Computed values

crystal, space group, case, method, work function [eV]
Ir1 Pd2 Te6, No. 162, "(10-10) slab, 18.5 Å film", vdW-DF2, 5.0